{"compound": "tungsten", "space_group": "Im-3m", "system": "I–vacancy complex", "method": "RPBE on rescaled r2SCAN geometries", "remark": "not checked against measurements; the small cell strains the interstitial, raising its energy", "common logarithm of the vacancy content per matrix atom that puts half of the I in I–vacancy complexes at 100 °C": -163.7, "common logarithm of the vacancy content per matrix atom that puts half of the I in I–vacancy complexes at 400 °C": -90.5, "common logarithm of the vacancy content per matrix atom that puts half of the I in I–vacancy complexes at 800 °C": -56.6}